Calculations on TiN in Fm-3m (under a constant hydrostatic tension of 2 GPa, in tension along [111], other stresses relaxed, stress and strain counted from the hydrostatic state) with r²SCAN (remark: past the first instability in r2SCAN) yield a d(Ti–N) of the most stretched bond at tensile strain ε = 30% of 2.308 Å, a d(Ti–N) of the most stretched bond at tensile strain ε = 32.5% of 2.328 Å, a d(Ti–N) of the most stretched bond at tensile strain ε = 35% of 2.350 Å, a d(Ti–N) of the most stretched bond at tensile strain ε = 37.5% of 2.371 Å, a d(Ti–N) of the most stretched bond at tensile strain ε = 40% of 2.393 Å and a d(Ti–N) of the most stretched bond at tensile strain ε = 42.5% of 2.414 Å.